First-principles data

| Compound | Symmetry | Functional | Remark | Energy of mixing from LiIrBi2O6 and LiIrAs2O6 in the R3 structure [meV/atom] |
|---|---|---|---|---|
| BiIrLiAsO₆ | R3, rhombohedral | DFT-LDA | doubtful: the cell and its end members may not have kept one structure | -55.32 |